Ba3CaSe4 [P4/mmm, No. 123]
functional: DD-RSH-CAM
computed band gap: 3.39 eV

MgZnHfO4 [Imma]
functional: PBEsol
elastic Debye temperature: 479.0 K

Ti3TaNb2W3Al3 [Imm2, No. 44]
functional: PET-OMat-S+D3(BJ) (machine-learned potential)
remark: without LO-TO splitting
top optical phonon: 346 cm⁻¹

CuAlSeS [Cc, No. 9]
functional: Hartree-Fock
bulk modulus: 51 GPa

KInSi [P-6m2, No. 187], constrained to the KGaSi lattice
functional: PBEsol
computed band gap: 0.00 eV

NaScIn2Cl6 [R3, No. 146]
functional: rev-vdW-DF2
remark: doubtful
mean electron mass: 2.94 electron masses

B1 burnt lime, +1.6% isotropic strain within the (111) plane
functional: r2SCAN
lattice constant a: 4.832 Å
density: 3.304 g/cm³
mean distance to the nearest neighbour: 2.416 Å
shortest distance from O to its first shell of neighbours: 2.416 Å
longest distance from O to its first shell of neighbours: 2.416 Å
strain normal to the (111) plane: -0.920 %
measured: unstrained CaO (Fm-3m): density = 3.35 g/cm³ (theoretical density); unstrained CaO (cubic, Fm-3m): a = 4.811 Å

Pb3Si3Ge2 [Pmm2, No. 25]
functional: BEEF-vdW
density of states within about 0.4 eV of the Fermi level: 0.261 states/eV per atom
energy of mixing from Pb3Ge5 and Pb3Si5 in the Pmm2 structure: 30.61 meV/atom

NiSc2SiO6 [R-3, No. 148]
functional: r2SCAN
highest zone-centre vibration of the computed cell: 766.4 cm⁻¹
largest spin moment on one atom: 1.681 μB

BAl4As4Sb [I-4m2]
functional: r2SCAN
hole mass (harmonic mean over directions): 0.376 m_e

LaYV2O8 [I-4]
functional: r2SCAN
computed band gap: 3.23 eV

Rb4SSe [P4/mmm, No. 123]
functional: PBEsol
volume: 39.8 Å³ per atom

La2Rh3Zn [R-3m, No. 166]
functional: HSE06
computed band gap: 0.00 eV

V2SiGe [P21]
functional: r2SCAN
density of states within about 0.4 eV of the Fermi level: 0.562 states/eV per atom
highest zone-centre vibration of the computed cell: 448.4 cm⁻¹
energy of mixing from VGe and VSi in the P213 structure: 10.82 meV/atom

PbBrI [R-3m, No. 166], P = 2 GPa
functional: r2SCAN+D3(BJ)
volume: 35.6 Å³ per atom

CaAlIn [I4/mmm]
functional: r2SCAN+SOC
density of states within about 0.2 eV of the Fermi level: 0.466 states/eV per atom